Computed values

r²SCAN gives hexagonal Ca6CrN5 in No. 193 a mean Bader charge on calcium atoms of 1.42 e, a mean Bader charge on chromium atoms of 0.88 e and a mean Bader charge on nitrogen atoms of -1.88 e.
r²SCAN gives orthorhombic La7Ru2Ge2 in No. 44 a mean Bader charge on lanthanum atoms of 1.06 e, a mean Bader charge on ruthenium atoms of -1.87 e and a mean Bader charge on germanium atoms of -1.85 e.